Simulation summary

[rev-vdW-DF2//r²SCAN+rVV10] amorphous SiO2 film surface with an areal OH density of 4.1/nm², reaction [C4H9O3P]H* + Hf(NEtMe)4 → [C4H9O3P]Hf(NEtMe)3* + HNEtMe (Hf(NEtMe)4 = tetrakis(ethylmethylamido)hafnium) at a full inhibitor layer of butylphosphonic acid (bound by BuPO3H2 + OH* → PC4H10O3* + H2O; 3.4 per nm²), in-plane cell area 1.45 nm² (remark: not checked against measurements; a chelated product may be lower; one patch of a glass that a learned potential made; the slab has a lower form): reaction energy (from the separated reactants to the adsorbed products) = -1.55 eV, reaction energy (from the separated reactants to the separated products) = -1.31 eV